DFT results

Calculations on Cs2Ga2As2O (space group C2/m) (+4.5% shear strain between [100] and [010]) with r2SCAN meta-GGA yield a strain energy Es of 3.988 meV per atom and a shear stress of 1.062 GPa. Calculations on triclinic Mg₆SO₃Se₂ (space group No. 1) (biaxially strained by +3% in the (100) plane, cell otherwise fixed) with r2SCAN meta-GGA yield a strain energy Es of 16.64 meV per atom and an average in-plane stress (tensile positive) of 4.801 GPa. With vdW-DF2, we obtain for monoclinic lead chloride (PbCl₂) (space group No. 11) (+1.5% equibiaxial strain in (100)) a strain energy Es of 1.268 meV per atom and an average in-plane stress (tensile positive) of 0.413 GPa. With DFT (PBEsol), we obtain for Al3P2As (space group Imm2) (-1.6% biaxial strain in the (001) plane) a strain energy Es of 4.260 meV per atom and an average in-plane stress (tensile positive) of -2.010 GPa.